When initially unpassivated copper (100) surface with chlorine adsorbed to an areal density of 11.8 atoms/nm² (lateral cell area of 1.01 nm²) is calculated with r²SCAN+rVV10 (remark: a rebuilt layer, which a real surface needn't reach; from a provisional projection), the mean ICOHP of the intact back bonds to Cu before the modification (lifted surface Cu bonded to 3 Cl of the added atoms) is -1.09 eV and the mean ICOHP of the intact back bonds to Cu after the modification (lifted surface Cu bonded to 3 Cl of the added atoms) is -0.56 eV.